Simulation summary

At the r²SCAN+rVV10 and r²SCAN level, monoclinic AgGaMgSe₃ [Cm] shows an elastic constant (C46) of -6.4 GPa.
According to r²SCAN, tetragonal La₂MgO₂Se₂ [P4̄m2] has an elastic constant (C11) of 147 GPa, an elastic constant (C12) of 34.5 GPa, an elastic constant (C13) of 42.3 GPa, an elastic constant (C33) of 94.9 GPa, an elastic constant (C44) of 31.7 GPa and an elastic constant (C66) of 39.5 GPa.
According to r²SCAN+U and HSE06, SrLaMnNbO6 [Pc] has an elastic constant (C44) of 81.9 GPa, an elastic constant (C55) of 73.8 GPa, an elastic constant (C66) of 54.8 GPa, an elastic constant (C15) of 1.4 GPa, an elastic constant (C25) of -4.0 GPa and an elastic constant (C35) of 4.8 GPa.
At the r²SCAN and PBEsol+U level, cubic AuCr₄GaS₈ [F4̄3m] shows an elastic constant (C11) of 141 GPa, an elastic constant (C12) of 73.8 GPa and an elastic constant (C44) of 44.9 GPa.
According to r²SCAN+U and HSE06, monoclinic MnNa₂O₄Si [Pc] has an elastic constant (C46) of 0.3 GPa.
According to r²SCAN+U and HSE06, trigonal F₆InMnSc [P312] has an elastic constant (C11) of 71.4 GPa, an elastic constant (C12) of 46.6 GPa, an elastic constant (C13) of 23.0 GPa, an elastic constant (C33) of 26.5 GPa, an elastic constant (C44) of 9.3 GPa and an elastic constant (C15) of -3.5 GPa.
At the r²SCAN level, BiMg2SbO6 [R3] shows an elastic constant (C15) of 15.5 GPa.
According to r²SCAN, hexagonal Ba₃O₉TiWZn [P6₃mc] has an elastic constant (C11) of 201 GPa, an elastic constant (C12) of 96.4 GPa, an elastic constant (C13) of 68.2 GPa, an elastic constant (C33) of 242 GPa and an elastic constant (C44) of 39.4 GPa.
At the r²SCAN level, orthorhombic Al₂GeO₄ [Ama2] shows an elastic constant (C11) of 136 GPa, an elastic constant (C12) of 35.9 GPa, an elastic constant (C13) of 43.4 GPa, an elastic constant (C22) of 87.3 GPa, an elastic constant (C23) of 15.8 GPa and an elastic constant (C33) of 163 GPa.
At the r²SCAN level, AgCNH2S2 [I-42d] shows an elastic constant (C11) of 59.2 GPa, an elastic constant (C12) of 27.0 GPa, an elastic constant (C13) of 27.9 GPa, an elastic constant (C33) of 35.7 GPa, an elastic constant (C44) of 17.9 GPa and an elastic constant (C66) of 23.5 GPa.
At the r²SCAN level, trigonal F₆MgSnZn [P312] shows an elastic constant (C11) of 123 GPa, an elastic constant (C12) of 69.6 GPa, an elastic constant (C13) of 60.7 GPa, an elastic constant (C33) of 81.5 GPa, an elastic constant (C44) of 32.6 GPa and an elastic constant (C15) of -11.9 GPa.
According to r²SCAN, orthorhombic Ca₃GeS₄ [Pmm2] has an elastic constant (C11) of 115 GPa, an elastic constant (C12) of 22.2 GPa, an elastic constant (C13) of 44.8 GPa, an elastic constant (C22) of 133 GPa, an elastic constant (C23) of 19.7 GPa and an elastic constant (C33) of 104 GPa.
At the r²SCAN level, orthorhombic Ba₂Cu₂O₅ [Pna2₁] shows an elastic constant (C44) of 14.6 GPa, an elastic constant (C55) of 35.0 GPa and an elastic constant (C66) of 14.5 GPa.
According to r²SCAN, tetragonal AgAlGeS₄ [I4̄] has an elastic constant (C16) of -1.5 GPa.
At the r²SCAN level, monoclinic Al₅CuSe₈ [C2] shows an elastic constant (C11) of 87.1 GPa, an elastic constant (C12) of 35.5 GPa, an elastic constant (C13) of 11.7 GPa, an elastic constant (C22) of 70.1 GPa, an elastic constant (C23) of 35.1 GPa and an elastic constant (C33) of 87.3 GPa.
At the r²SCAN level, rhombohedral BiO₃Y [R3c] shows an elastic constant (C11) of 112 GPa, an elastic constant (C12) of 54.8 GPa, an elastic constant (C13) of 14.2 GPa, an elastic constant (C33) of 69.5 GPa, an elastic constant (C44) of 27.0 GPa and an elastic constant (C14) of 13.3 GPa.